First-principles data

Mo2Co (space group I4/mcm) (-2.25% uniaxial strain along [110]) was studied in EAM (force field), where its energy relative to the unstrained cell equals 8.417 meV/atom and its uniaxial stress, positive in tension equals -8.350 GPa.

La6GdSe8 (space group Fm-3m) (-2.4% biaxial strain in the (001) plane) was studied in PET-OMat-S (machine-learned potential), where its energy relative to the unstrained cell equals 17.62 meV/atom and its mean in-plane stress, positive in tension equals -4.191 GPa.

Zr8Rh2FeNi (space group P42_12) (biaxial ε∥ = -2.25%, (001) plane) was studied in MACE-MPA-0 (machine-learned potential), where its energy relative to the unstrained cell equals 12.78 meV/atom and its mean in-plane stress, positive in tension equals -4.808 GPa.

TaV7 (space group I4/mmm) (shear strain of +1.5% between the [001] and [100] directions) was studied in DFT-HSE06 (remark: doubtful: the k-mesh, or the interpolation on it, may be too coarse), where its energy relative to the unstrained cell equals -0.565 meV/atom and its shear stress equals -0.550 GPa.